Computed values

## rhombohedral SnGe3O8 (R-3, No. 148)
LDA results
remark: doubtful: the cell and its end members may not have kept one structure
alloy formation enthalpy from the Pa-3 parent compounds SnO2 and GeO2: -8.196 meV per atom